HSE06 hybrid DFT gives AuBiLi$_{2}$O$_{4}$ (I4/mcm) a volume per atom of 11.3 Å³ per atom.

r2SCAN meta-GGA gives CsInSb4 (C2) a magnetic moment of 0.00 Bohr magnetons per atom.

r2SCAN meta-GGA gives olivine-type Mg$_{2}$GeS$_{4}$ a bulk modulus B of 58 GPa.

r2SCAN meta-GGA gives YScTe2Se2 (P21/c) (temperature: 300) a c-axis κ$_{lat}$ at 300 K from first-principles Boltzmann transport (r²SCAN) of 1.19 W/(m·K).

r2SCAN meta-GGA predicts that ScOF (Pmn2$_{1}$) has a ΔH$_{f}$ of -4.04 eV atom⁻¹.

r²SCAN+rVV10 predicts that chalcopyrite CdSnP2 (I-42d) (temperature: 300) has a c-axis κ$_{lat}$ at 300 K from first-principles Boltzmann transport (r²SCAN) of 16.64 W/(m·K). In the lab, it shows a thermal conductivity of 14 W/(m K) (chalcopyrite, 300 K).

r²SCAN+DMFT at 600 K with no U on the anions, paramagnetic, at long wavelengths gives VNiCuO$_{4}$ (Cmcm) (double counting: following, bands: r2scan, kelvin: 600, wavelength: 633) a DMFT refractive index n in the long-wavelength limit of 2.44.

r2SCAN meta-GGA predicts that the Ag$_{2}$Zn$_{2}$ThSiO$_{12}$As$_{2}$ (110) surface (C2/c) has an IP of 5.81 eV.

r2SCAN meta-GGA predicts that the Fe$_{2}$BiGdO$_{6}$ (010) surface (Pm) has an IP of 4.80 eV.

DFT (PBEsol) predicts that the (111) surface of CoAl2 (Fm-3m) (no spin) has a γ$_{surf}$ of 1.59 J m⁻².

r2SCAN meta-GGA gives chalcopyrite ZnSiN$_{2}$ a volumetric mass density of 4.93 g/cm3, a decomposition energy ΔE$_{d}$ (compound minus competing phases) of 7 meV per atom and an atomization energy per atom of 4.89 eV atom⁻¹.

r2SCAN meta-GGA gives the (110) surface of NiAlGe (F-43m) (no spin) an electron work function of 4.73 eV.

r²SCAN+rVV10 predicts that Ta3N2 (R-3m) has a volumetric mass density of 15.54 g/cm3, an atomization energy per atom of 7.90 eV atom⁻¹ and a density of states at the Fermi energy of 0.411 per eV per atom.

r2SCAN meta-GGA predicts that Al$_{5}$Co$_{4}$Fe$_{4}$Si$_{3}$ (P$\bar{4}$3m) has a volume per atom of 10.8 Å³ per atom.

r²SCAN+U gives the WCa$_{2}$BaO$_{6}$ (10$\bar{1}$1) surface (R3) (remark: may be polar) a γ$_{surf}$ of 1.13 J m⁻².

r²SCAN+rVV10 predicts that Be$_{7}$ZnCd$_{2}$Te$_{10}$ (P$\bar{4}$m2) has a bulk modulus B of 56 GPa.